Computed values

According to r²SCAN, a calcium interstitial defect (Ca_{i}) in trigonal manganese(II) hexacyanoferrate(II) [P-31m] has a Δμ_tot of the cell upon incorporation of a single Ca atom of 2 μB.